Simulation summary

When K2Lu(CO3)(PO4) (P21/m) is calculated with r2SCAN, the electron effective mass m* is 0.60 m_0. When KNa2PuO5 (Immm) is calculated with r2SCAN, the electron effective mass m* is 4.80 m_0. When C10H12Nd2O14 (P-1) is calculated with r2SCAN+rVV10, the electron effective mass m* is 36.00 m_0. When Sr2YBiO6 (P21/c) is calculated with r2SCAN, the electron effective mass m* is 0.67 m_0. When BaSn4(PO4)6 (R-3) is calculated with r2SCAN, the electron effective mass m* is 0.56 m_0. When C6H12O (Pc) is calculated with r2SCAN+rVV10, the electron effective mass m* is 2.30 m_0. We ran r2SCAN+U on Sr2Cr2O7 (C2/m) and found that its electron effective mass m* is 6.20 m_0. When MnRb2CsBr5 (I4/mcm) is calculated with r2SCAN+U+rVV10, the electron effective mass m* is 3.90 m_0. When LaK3Sb2O6 (P-3m1) is calculated with r2SCAN, the electron effective mass m* is 1.00 m_0. We ran r2SCAN+U on Mg2NiNb2O8 (C2/c) and found that its electron effective mass m* is 5.00 m_0. We ran r2SCAN+U on BaWP2O8 (C2/m) and found that its electron effective mass m* is 14.00 m_0. When KHgS3C3N3 (P21/m) is calculated with r2SCAN, the electron effective mass m* is 1.20 m_0. When CsTl (Fddd) is calculated with r2SCAN, the electron effective mass m* is 0.52 m_0. When ScPO4·2H2O (P21/c) is calculated with r2SCAN, the electron effective mass m* is 8.90 m_0. When PdCuKS5 (P21/m) is calculated with r2SCAN, the electron effective mass m* is 2.00 m_0. We ran r2SCAN on PtCaF6 (R-3) and found that its electron effective mass m* is 5.80 m_0. We ran r2SCAN+rVV10 on C6H9N3O5 (P-1) and found that its electron effective mass m* is 5.00 m_0. We ran r2SCAN on Ga2Bi2Rb2O7 (P-3m1) and found that its electron effective mass m* is 0.81 m_0. We ran r2SCAN on IrCoKSe3 (P21/m) and found that its electron effective mass m* is 7.90 m_0. When IrAlInO6 (P-31c) is calculated with r2SCAN, the electron effective mass m* is 3.30 m_0. When Bi6MgO15P2 (C2) is calculated with r2SCAN, the electron effective mass m* is 0.79 m_0. When CdNa3K3Br8 (R-3m) is calculated with r2SCAN+rVV10, the electron effective mass m* is 0.48 m_0. When Pt3MnO8 (R-3m) is calculated with r2SCAN+rVV10, the electron effective mass m* is 2.70 m_0. We ran r2SCAN on IrNaF6 (C2/m) and found that its electron effective mass m* is 38.00 m_0.